Simulation summary

formula	symmetry	system	method	remark	result
C	Fd-3m	uniaxial strain εzz, z ⊥ (110), εxx = εyy = εxy = 0	r2SCAN	not checked against measurements; approximate; only a few wavevectors were tested	critical true stress σc (elastic instability occurs first) 115.0 GPa; nominal tensile strain at the onset of instability 19.2 %
gaseous ZrI	-	name: zirconium monoiodide	B2GP-PLYP-D3(BJ)//ωB97X-D3(BJ)	a ground state's spin is unsure	IP_vert 6.39 eV
amorphous In-Ga-Zn oxide (In:Ga:Zn = 4:2:3)	-	O atom (bonded to 1 In, 1 Ga and 1 Zn; 2.93 Å from the defect) at an O vacancy holding one H (charge -1; as H on metal; the missing O was bonded to 1 In, 1 Ga and 1 Zn; nearest metals Zn at 1.8 Å, In at 1.8 Å, In at 2.8 Å, In at 2.9 Å and Ga at 3.1 Å)	r2SCAN	not checked against measurements; a learned potential made the glass; metals trap two of the electrons, and in HSE06 such forms are almost never as stable as charge +1; without the cell's charged background, about 0.2 eV higher per unit of positive charge; with the core hole its sign may differ	initial-state ΔBE(O 1s) vs. the O mean in the defect-free film 0.04 eV; initial-state chemical shift of the O 1s XPS binding energy from the same atom's defect-free value 0.17 eV
a single Rh adatom on Rh(111) with Bi in a quarter of its top layer	-	-	transition-state theory on RPBE with PBEsol's prefactor	not checked against measurements; the added element's arrangement is assumed; the prefactor is assumed, and may be tenfold off	per-path rate constant for adatom exchange with a surface atom at 25 °C 170 s⁻¹; per-path rate constant for adatom exchange with a surface atom at 100 °C 15000 s⁻¹; per-path rate constant for adatom exchange with a surface atom at 250 °C 2.6e+06 s⁻¹; per-path rate constant for adatom exchange with a surface atom at 400 °C 4.4e+07 s⁻¹
wurtzite-structure (B4) CoO(0001) with 5.7 bridging OH per nm², standing in for the native oxide of cobalt	-	reaction HfCl4 → HfCl3* + Cl*, 1.40 nm² surface unit cell, gas-phase pressure of 10 Pa	transition-state theory on HSE06-D3(BJ)//r2SCAN+rVV10	r2SCAN+rVV10 missed its lab check on sticking probabilities; includes a rearrangement of the surface	log10 of the net rate per site in s⁻¹ at 150 °C, for this reaction in the absence of competing ones 4.2; log10 of the net rate per site in s⁻¹ at 250 °C, for this reaction in the absence of competing ones 4.1; log10 of the net rate per site in s⁻¹ at 350 °C, for this reaction in the absence of competing ones 3.9; log10 of the net rate per site in s⁻¹ at 450 °C, for this reaction in the absence of competing ones 3.6
4H-SiC	-	Cu dopant on a Si site, 4H polytype, charge +1, spin 1, on the hexagonal site of Si, about C1 symmetry, nucleus: C with 3 Si at 1.88 to 1.90 Å and 1 Cu at 2.02 Å, 3.27 Å from the atom with the most spin	PBEsol on HSE06 geometries	-	isotropic ¹³C hyperfine coupling constant 4.58 MHz; ¹³C anisotropic hyperfine parameter b (A∥ = a + 2b) 3.57 MHz; net spin within the atom's Voronoi cell 0.104 electrons
elementary step SiBr3I* → SiBr2I* + Br* on Si-terminated MoSi2(10-11) (hexagonal phase)	-	-	RPBE//rev-vdW-DF2	the surface itself rearranges; the reactant is unbound in this method, so this means little	energy barrier for the surface reaction from the adsorbed initial state 0.81 eV
adsorbed NH3 on a bare β-Ga2O3 (010) surface	-	undissociated, 0.73 molecules/nm²	ωB97M-V//r2SCAN+rVV10	the surface is metastable, as it has a lower form	adsorption energy (negative if bound) -1.96 eV